DFT results

Compound & Symmetry & System & Theory & E_vac − E_F [eV] \\
\hline
TaNb2Mo3 & Amm2 & (010) surface, 8.0 Å film & DFT (r2SCAN) & 3.7 \\